Calculations on the 2p core orbital of titanium in Ti2ON (space group P4/mmm) (reference: titanium, in space group 194) with r²SCAN yield a core-electron binding energy (CEBE) measured from the Fermi level of 454.20 eV, a core-level binding energy shift of 0.40 eV, a core-level shift excluding final-state screening of 1.04 eV and a final-state screening contribution to the chemical shift of -0.65 eV. With r²SCAN, we obtain for the 3d core orbital of tellurium in Pt2Te3 (space group R-3m) (reference: NiTe2, in space group 164) a core-electron binding energy (CEBE) measured from the Fermi level of 573.01 eV, a core-level binding energy shift of 0.39 eV, a core-level shift excluding final-state screening of 0.22 eV and a final-state screening contribution to the chemical shift of 0.17 eV. With r²SCAN, we obtain for the 4f core orbital of gold in AlAu5Mg (space group P4/mmm) (reference: gold, in space group 225) a core-electron binding energy (CEBE) measured from the Fermi level of 84.59 eV, a core-level binding energy shift of 0.59 eV, a core-level shift excluding final-state screening of 0.52 eV and a final-state screening contribution to the chemical shift of 0.07 eV. Calculations on the 1s core orbital of oxygen in Cu2Sc6O (space group P21/c) with HSE06 yield a core-electron binding energy (CEBE) measured from the Fermi level of 531.10 eV.